{"compound": "CsRbCd2Br6", "space_group": "Fm-3m", "method": "r2SCAN", "compression modulus [GPa]": 30}
{"compound": "(100) tetragonal zirconium trialuminide surface", "system": "8.0 Å thick film", "method": "PBE", "surface formation energy [J/m²]": 1.7}
{"compound": "trigonal Cd6S3Te2Se", "space_group": "P31m", "system": "substitutional Br on the S site (Br_S), 1/9 substitution", "method": "r2SCAN+rVV10", "theoretical largest energy gap near the Fermi level [eV]": 0.691, "theoretical occupied-unoccupied gap [eV]": 0.000}
{"compound": "Al3NPAs", "space_group": "Imm2", "system": "(010) surface, 7.4 Å film", "method": "HSE06@PBE", "theoretical smallest valence-to-conduction band gap at the same k-point [eV]": 1.520}